Simulation summary

Task: estimate the r2SCAN on HSE06 geometries result for a pair made of O in an interstitial position and substitutional N in diamond cubic Si (space group Fd-3m, No. 227) (charge 0, spin 1/2, about C1 symmetry, nucleus: Si with 4 Si at 2.35 to 2.36 Å, 5.81 Å from the atom with the most spin) (remark: the isotropic part lacks core polarization).
Answer: A_iso(²⁹Si) -18.7 MHz and silicon-29 dipolar hyperfine coupling constant (A∥ − A_iso)/2 -2.07 MHz